Calculated properties

formula & space group & method & result \\
\hline
orthorhombic calcium yttrium sulfide (CaY₂S₄) & Pnma, No. 62 & r2SCAN + SOC & spin-orbit-induced spin splitting in the valence band 0.00 meV; spin-splitting parameter α of the valence band 0.00 eV Å; conduction-band spin splitting Δc 0.00 meV; linear spin-splitting coefficient of the conduction band 0.00 eV Å \\
triclinic C₂₃H₂₉O₄P & P1, No. 1 & r2SCAN + SOC & spin-orbit-induced spin splitting in the valence band 0.00 meV; conduction-band spin splitting Δc 0.00 meV \\
tetragonal magnesium rhenium nitride (Mg₄ReN₅) & I4, No. 79 & r2SCAN + SOC & spin-orbit-induced spin splitting in the valence band 5 meV; conduction-band spin splitting Δc 140 meV \\
monoclinic C₁₀H₁₆O & P2₁, No. 4 & r2SCAN + SOC & spin-orbit-induced spin splitting in the valence band 0.00 meV; conduction-band spin splitting Δc 0.00 meV \\